We ran PBEsol on CoIrAgAl3 (space group I4/mmm) and found that its K0 is 154 GPa. We ran HSE06 on ZnInSnN3 (space group Cc) and found that its average electron effective mass is 0.10 m₀. We ran r2SCAN on Fe5Al4Si (space group P4/mmm) and found that its density of electronic states g(E) within roughly 0.2 eV on either side of the Fermi level is 0.622 states/eV per atom, its DOS spin polarization near EF is -56.70 % and its highest spin moment of any atom is 1.007 μ_B. When iron (space group R-3m) is calculated with OFR2, the density of electronic states g(E) within roughly 0.2 eV on either side of the Fermi level is 1.299 states/eV per atom and the avg. Fermi velocity vF is 3.068 10⁵ m/s. We ran PBEsol on Ag2SnSiTe4 (space group Ama2) and found that its density of electronic states g(E) within roughly 0.4 eV on either side of the Fermi level is 0.214 states/eV per atom and its energy relative to the Fmm2 ordering is 79.50 meV/atom. When BaYSe2H (space group P4/mmm) is calculated with r2SCAN, the harmonic mean of the directional hole effective masses is 0.467 m₀, the G_VRH is 31.06 GPa, the E_Hill is 77.57 GPa, the elastic stiffness constant C11 is 130.8 GPa and the elastic stiffness constant C12 is 30.90 GPa. When Na2CdBr4 (space group Cmmm) is calculated with Hartree-Fock, the median photon energy of the optical transitions is 16.66 eV. When In3AsSb2 (space group Cm) (+1.6% uniaxial deformation along [010], cell otherwise fixed) is calculated with HSE06, the density of electronic states g(E) within roughly 0.2 eV on either side of the Fermi level is 0.335 states/eV per atom.